At the r2SCAN level, Zr6N7 (R3) shows a calculated energy band gap of 0.00 eV.

At the r2SCAN+D4 level, TiNbO<sub>4</sub> (C2/m, #12) shows a formation energy per atom of -3.09 eV atom⁻¹.

According to r2SCAN, PuNb2O6 (Pmc21) has a formation energy per atom of -3.07 eV atom⁻¹.

At the r2SCAN level, Cs2NiSb2 (I4/mmm) shows a formation energy per atom of -0.35 eV atom⁻¹.

According to r2SCAN0, KTl<sub>2</sub>YCl<sub>6</sub> (Fm-3m, #225) has a formation energy per atom of -1.98 eV atom⁻¹.

According to r2SCAN, LuNi3Zn2 (P6/mmm) has a volume of 14.0 Å³/atom.

At the HSE06 level, BaThTa<sub>2</sub>O<sub>8</sub> (I-4, #82) shows a calculated energy band gap of 6.05 eV.

At the r2SCAN level, Sr2Sb2O3Se2 (C2) shows a total magnetic moment per atom of 0.00 μB per atom.

According to PBE, Sc<sub>2</sub>Cu (I4/mmm, #139) has a maximum local magnetic moment of 0.10 μB, a μ<sub>0M</sub> of 0.07 T, an unsigned degree of spin polarisation at E<sub>F</sub> of 23 % and a FM stabilisation energy against the most favourable competing order of 1 meV per magnetic atom.

At the r2SCAN+rVV10 level, Au3AlCl6 (C2/m) shows a formation energy per atom of -0.87 eV atom⁻¹.

At the r2SCAN+U level, CsCr<sub>2</sub>F<sub>6</sub> (F222, #22) shows a maximum local magnetic moment of 3.11 μB, a μ<sub>0M</sub> of 0.00 T and a FM stabilisation energy against the most favourable competing order of -4 meV per magnetic atom.

At the diffusion Monte Carlo on cohesion (with LDA's fixed nodes) level, H<sub>2</sub>SO<sub>4</sub> (C2/c, #15) shows an E<sub>coh</sub> (DMC) of 3.84 eV atom⁻¹.

According to an independent-particle absorption spectrum (r2SCAN+U, shifted to HSE06's gap), CuFeCl4 (C2/c) (gap: HSE06, wavelength: 589, thickness: 500) has a calculated optical absorption edge minus bandgap of 0.16 eV, a difference in optical absorption threshold between polarizations of 0.05 eV, an α at λ = 589 nm of 3.06 per μm, a maximum theoretical power conversion efficiency (PCE) of a solar absorber layer 500 nm thick of 23.5 %, a real part of the complex refractive index at 589 nm of 1.59 and a 589 nm birefringence of 0.644.

At the r2SCAN level, CdThF6 (C2/m) shows a volume of 12.7 Å³/atom.

According to r2SCAN, Ru<sub>4</sub>B<sub>5</sub>P (P-6m2, #187) has a formation energy per atom of -0.28 eV atom⁻¹.

According to r2SCAN, CsKNi2F6 (P4/mmm) has a volume of 13.6 Å³/atom.

At the r2SCAN+rVV10 level, ilmenite-type CoMnO<sub>3</sub> shows a formation energy per atom of -1.79 eV atom⁻¹.

According to PBE, Ce<sub>3</sub>Co<sub>7</sub>P<sub>5</sub> (I-4m2, #119) has a volume of 14.4 Å³/atom.

At the r2SCAN level, CaBe<sub>2</sub>Si<sub>2</sub>O<sub>7</sub> (Pmn2<sub>1</sub>, #31) shows a volume of 10.5 Å³/atom.

At the PBE level, CaLuNi<sub>3</sub>Si<sub>5</sub> (Ima2, #46) shows a volume of 15.0 Å³/atom.

At the r2SCAN+rVV10 level, Sn<sub>2</sub>(BF<sub>4</sub>)F<sub>3</sub> (P1, #1) shows a formation energy per atom of -2.72 eV atom⁻¹.

At the r2SCAN level, Na3GdO3 (P-31m) shows a mass per unit volume of 4.45 g/cm3, an energy above the convex hull of competing phases of 167 meV/atom and an atomisation energy per atom of 4.35 eV atom⁻¹.

According to r2SCAN, KU<sub>2</sub>Se<sub>6</sub> (Immm, #71) has a formation energy per atom of -1.39 eV atom⁻¹.

According to DD-r2SCANH with spin-orbit coupling, Ba<sub>2</sub>Ca<sub>2</sub>As<sub>2</sub>O (I4/mmm, #139) has a minimum direct energy gap less the fundamental gap with the dielectric-dependent hybrid DD-r²SCANH of 0.00 eV.

According to r2SCAN, Mn<sub>4</sub>Fe<sub>2</sub>GaGe (P-4m2, #115) has a formation energy per atom of -0.12 eV atom⁻¹.

According to r2SCAN, Rb<sub>3</sub>CuC<sub>4</sub> (I4/mmm, #139) has a formation energy per atom of 0.26 eV atom⁻¹.

At the r2SCAN level, spinel Ni<sub>2</sub>CoO<sub>4</sub> (Fd-3m, #227) shows a formation energy per atom of -1.23 eV atom⁻¹.

According to r2SCAN, Sr<sub>4</sub>CaGaSi<sub>2</sub> (I4/mcm, #140) has a volume of 32.6 Å³/atom.

According to r2SCAN, ReRuSiP (P21) has a shear elastic modulus of 88 GPa and an E of 232 GPa.

According to r2SCAN, MnOs<sub>2</sub>O<sub>6</sub> (P321, #150) has a volume of 10.8 Å³/atom.

At the r2SCAN level, ScMg<sub>4</sub>Au<sub>3</sub> (Pbam, #55) shows a K<sub>0</sub> of 76 GPa.

According to r2SCAN+rVV10, RbBe2F5 (R3) has a formation energy per atom of -3.43 eV atom⁻¹.